DFT results

gas-phase dissociative ionization e⁻ + HfCl3(OiPr) → HfCl2(OiPr)⁺ + Cl + 2 e⁻
functional: ωB97M-V//ωB97X-D3(BJ)
remark: not checked against measurements
thermochemical threshold energy at 0 K: 12.28 eV

dissociation of an isolated SbH$_2$Br molecule into SbH$_2$ and Br⁻ upon capture of a free electron
functional: r2SCAN-D4//ωB97X-D3(BJ)
remark: not checked against measurements
thermochemical threshold energy at 0 K: -0.62 eV

gas-phase DEA reaction MoH$_2$F$_3$ + e⁻ → MoHF$_3$⁻ + H
functional: ωB97M-V//ωB97X-D3(BJ)
remark: not checked against measurements
thermochemical threshold energy at 0 K: 0.23 eV

dissociation of an isolated ZrH$_2$Cl molecule into ZrHCl and H⁻ upon capture of a free electron
functional: CCSD(T)//ωB97X-D3(BJ)
remark: not checked against measurements; a structure keeps a stray imaginary mode
thermochemical threshold energy at 0 K: 2.45 eV